First-principles data

With DFT-r2SCAN, we obtain for a neutral vacancy on the aluminum sublattice (6-fold site) in monoclinic Al6Ru5 in C2/m (33-site supercell, μ_Al at the Al-rich limit) a formation energy of 4.11 eV.